{"formula": "orthorhombic ZnCaSiO4", "sg": "#63", "xc": "r²SCAN", "elastic stiffness constant C11 [GPa]": 221, "elastic stiffness constant C12 [GPa]": 47.3, "elastic stiffness constant C13 [GPa]": 72.9, "elastic stiffness constant C22 [GPa]": 246, "elastic stiffness constant C23 [GPa]": 92.8, "elastic stiffness constant C33 [GPa]": 296}
{"formula": "tetragonal ScSr2HO3", "sg": "#129", "xc": "r²SCAN", "bandgap (r2SCAN, SOC not included) [eV]": 4.17}